## reduced-density amorphous InGaZnO₄ (ρ = 5.53 g cm⁻³), O atom (neighbours Ga at 1.77 Å (which has 4 O), Zn at 1.91 Å (4 O), Zn at 1.94 Å (5 O)), quenched sample no. 2, free of defects, convolved with a 1 eV broadening function, energies calibrated on the observed peak of ZnO
r2SCAN with half a core hole results
remark: not checked against measurements; a learned potential made the glass
σ_abs at the only O K-edge peak: 1.27 Mb

## adsorbed Cl atom on amorphous SiO₂ (4.1 OH/nm²), surface coverage 0.69 /nm²
r2SCAN+rVV10 results
remark: one small patch, and a learned potential made the glass; the surface is metastable, as it has a lower form
total Bader charge summed over the adsorbate atoms, net of nuclear charge: -0.18 e
E_vac(after adsorption) − E_vac(before adsorption): 0.09 eV
absolute net spin population of the adsorbate from Hirshfeld analysis: 0.72 μ_B

## bare Cu(111) slab, reaction Ru(EtCp)2 → C14H17Ru* + H* (by C-H scission; Ru(EtCp)2 = bis(ethylcyclopentadienyl)ruthenium) at a full inhibitor layer of diethyl sulfide (bound by Et2S → C4H9S* + ½ H2; 2.7 per nm²), cell footprint 1.48 nm², gas pressure set to 10 Pa
transition-state theory on r2SCAN+rVV10 results
remark: not checked against measurements; an unconfirmed saddle; assumes that the H is carried off; the inhibitors move aside, over an unknown barrier; with estimated vibrations
log10(net TOF / s⁻¹) at 150 °C, without competing reactions: -11.6
log10(net TOF / s⁻¹) at 250 °C, without competing reactions: -9.5
log10(net TOF / s⁻¹) at 350 °C, without competing reactions: -8.0

## amorphous HfO₂ with 6.7 OH groups/nm², surface O atom (bonded to 2 H and Hf; donating an H bond to F; 0.4 Å above the adsorbate-free surface's top heavy atom) beside intact adsorbed WF6, at a coverage of 0.84/nm²
r2SCAN ΔSCF on r2SCAN+rVV10 geometries results
remark: its lab check passed, but had no case like this; one small patch, and a learned potential made the glass; partly dissociated, with a bond stretched by over 18%; a bond of the surface opens
O 1s core ionization energy (relative to the vacuum level of the surface with no adsorbate, calibrated using one experimental peak): 538.88 eV
O 1s CLS relative to the substrate component: 4.53 eV
O 1s XPS shift due to initial-state effects, measured from the substrate's own peak: 2.37 eV
O 1s core-level shift from the substrate line (final-state part only): 2.16 eV

## polar orthorhombic (Pca21) HfO2 with Sc on 6.25% of the cation sites and F on 3.12% of the anion sites, stress-free, one quasi-random Hf30Sc2O62F2 cell, uniform polarization reversal with oxygen crossing the cation planes, through Pbcm
r2SCAN+rVV10 results
volume per cation site at the transition state: 32.38 Å3
calculated electronic band gap (at the transition state): 4.83 eV

## SiMe3Cl adsorbed on bare Rh(111), coverage 1.01 per nm², intact
r2SCAN+rVV10 results
remark: at best metastable, as a reacted form is lower in r2SCAN+rVV10
total Bader charge summed over the adsorbate atoms, net of nuclear charge: 0.05 e
adsorbate-induced work function change: -1.27 eV

## CsCl-type NiAl(110) / F (3.4 atoms/nm²) / CsCl-type NiAl(110) stack, stack order bottom → top, close-packed rows ∥
LAK + Landauer transport results
remark: the same calculation in r2SCAN missed its lab check on sharp joins of pure metals; an idealized interface
area-specific resistance: 0.820 fΩ m²
R̄: 45.7 %
Landauer–Büttiker conductance per unit area: 0.5567 ×10¹⁵ S/m²

## shorted MIM capacitor with a wurtzite AlN(0001) dielectric and Ta(110) electrodes, 8-cation-layer monodomain film, abrupt interfaces, body-centered cubic tantalum strained to match
TASK on r2SCAN+rVV10 geometries results
remark: the same calculation in HSE06 missed its lab check
EC − EF at the interface that the polarisation points away from: 2.71 eV
electron Schottky barrier height with polarization pointing toward the interface: 3.51 eV
depth of the valence-band maximum below the electrode Fermi level (P away from the interface): 3.32 eV
Φp (P pointing toward the interface): 2.52 eV

## CuAu-I Ga₀.₅Al₀.₅As, interstitial Ag atom (Agᵢ), ordered alloy
DD-RSH-CAM results
nearest-neighbour Ag–Ga distance, charge state +1: 2.60 Å

## m-zirconium(IV) oxide, interstitial F atom (Fᵢ), net magnetization 1 μB (q = 0), 0 μB (q = -1), metastable geometry for q = -1
DFT-r2SCAN results
remark: the host also self-traps holes; such energies were too low in their lab check
vertical optical ionization energy, hole to the valence band, initial charge state 0: 2.66 eV

## Mo self-diffusion along the Σ13 (510)[001] symmetric tilt grain boundary in bcc Mo
DFT-PBEsol results
remark: the same calculation in r2SCAN missed its lab check
Em of the Mo vacancy along [001]: 1.11 eV
Em of the Mo vacancy along [15̄0]: 2.72 eV
Mo SIA migration energy along [001]: 0.49 eV

## gas-phase reaction In(NEt2)3 → In(NHEt)(NEt2)2 + C2H4
transition-state theory on ωB97M-V//PBE0-D3(BJ) results
remark: not checked against measurements
log10 of the high-pressure-limit rate constant in s⁻¹ at 200 °C: -15.1
log10 of the high-pressure-limit rate constant in s⁻¹ at 300 °C: -10.1
log10 of the high-pressure-limit rate constant in s⁻¹ at 400 °C: -6.5

## the reaction Ru(CO)2* → Ru(CO)* + CO* on Ru(0001) precovered with 3.9 N per nm², 1.02 nm² cell
harmonic transition-state theory on rev-vdW-DF2 results
remark: this method missed its lab check on clean surfaces' barriers; the barrier may be too high, as the path starts above the reactants' lowest state; the search may have missed a lower arrangement of the layer
log10 of the forward rate constant in s⁻¹ at 200 °C: 6.5
log10 of the forward rate constant in s⁻¹ at 300 °C: 7.5
log10 of the forward rate constant in s⁻¹ at 400 °C: 8.2
log10 kb (s⁻¹ per site, unit coverages) at 300 °C: 9.1

## scandium trialuminide (space group Pm3̄m), freestanding 1.02 nm thick membrane with (100) surface orientation, made, 5 atomic layers, Al-terminated on both sides, T = 300 K, transport along [010]
PBEsol on rescaled r2SCAN geometries results
remark: not checked against measurements
width-normalized ballistic conductance: 6.90 G₀/nm
area-normalized ballistic conductance: 0.525 ×10¹⁵ S/m²
conductance per unit cross section relative to bulk in the ballistic limit: 0.899
(σ/τ)/(σ/τ)_bulk at equal constant τ: 0.823

## Si(110):H, one H on each top Si atom, after substituting Br for 0.8 H per nm², 1.25 nm^2 surface supercell
RPBE//r2SCAN+rVV10 results
remark: r2SCAN+rVV10 missed its lab check on level shifts
vacuum potential energy step change from the unmodified surface, relative to the deep-slab potential: 0.16 eV

## rock salt GaN with Lu on 41.7% of the cation sites, stress-free, one quasi-random Ga28Lu20N48 cell
DFT (LDA) results
remark: the same calculation in r2SCAN+rVV10 missed its lab check
ΔE relative to wurtzite: 281.6 meV per formula unit